{"formula": "NiGe4As2", "sg": "#62", "case": "(111) surface plane, spin-unpolarized", "xc": "DFT (r2SCAN)", "surface formation energy [J/m2]": 0.56}